| Formula | Space group | Functional | Remark | Result |
|---|---|---|---|---|
| Hf7P4 | No. 12 | optB88-vdW//rev-vdW-DF2 | not checked against measurements | ΔG_f(200 °C) in the harmonic approximation, relative to solid Hf and black P -1.035 eV/atom; ΔG_f(300 °C) in the harmonic approximation, relative to solid Hf and black P -1.030 eV/atom; ΔG_f(400 °C) in the harmonic approximation, relative to solid Hf and black P -1.025 eV/atom |
| Rh2Al9 | No. 14 | RPBE//rev-vdW-DF2 | not checked against measurements | harmonic formation free energy at 200 °C -0.480 eV/atom; harmonic formation free energy at 300 °C -0.478 eV/atom; harmonic formation free energy at 400 °C -0.476 eV/atom |
| γ-Nb4N3 | - | optB88-vdW//rev-vdW-DF2 | not checked against measurements | Δ_fG at T = 200 °C, harmonic, referenced to Nb(s) + N2(g) at p(N2) = 1 bar -0.940 eV/atom; Δ_fG at T = 300 °C, harmonic, referenced to Nb(s) + N2(g) at p(N2) = 1 bar -0.898 eV/atom; Δ_fG at T = 400 °C, harmonic, referenced to Nb(s) + N2(g) at p(N2) = 1 bar -0.858 eV/atom |
| ZrBr2 | No. 148 | r²SCAN+rVV10//rev-vdW-DF2 | not checked against measurements; has imaginary modes; open d shells are described poorly without a U | Δ_fG at T = 200 °C, harmonic, referenced to Zr(s) + Br2(g) at p(Br2) = 1 bar -1.385 eV/atom; Δ_fG at T = 300 °C, harmonic, referenced to Zr(s) + Br2(g) at p(Br2) = 1 bar -1.332 eV/atom; Δ_fG at T = 400 °C, harmonic, referenced to Zr(s) + Br2(g) at p(Br2) = 1 bar -1.280 eV/atom |
| Co3Si | No. 194 | RPBE//rev-vdW-DF2 | not checked against measurements | harmonic formation free energy at 200 °C -0.219 eV/atom; harmonic formation free energy at 300 °C -0.218 eV/atom; harmonic formation free energy at 400 °C -0.218 eV/atom |
| RuAl6 | No. 63 | optB88-vdW//rev-vdW-DF2 | not checked against measurements; has imaginary modes | harmonic formation free energy at 200 °C -0.326 eV/atom; harmonic formation free energy at 300 °C -0.325 eV/atom; harmonic formation free energy at 400 °C -0.323 eV/atom |
| rhombohedral B4C | No. 166 | RPBE//rev-vdW-DF2 | not checked against measurements | harmonic formation free energy at 200 °C -0.032 eV/atom; harmonic formation free energy at 300 °C -0.032 eV/atom; harmonic formation free energy at 400 °C -0.032 eV/atom |
| beta-ZrI2 | - | rev-vdW-DF2 | not checked against measurements | Δ_fG at T = 200 °C, harmonic, referenced to Zr(s) + I2(g) at p(I2) = 1 bar -0.888 eV/atom; Δ_fG at T = 300 °C, harmonic, referenced to Zr(s) + I2(g) at p(I2) = 1 bar -0.829 eV/atom; Δ_fG at T = 400 °C, harmonic, referenced to Zr(s) + I2(g) at p(I2) = 1 bar -0.772 eV/atom |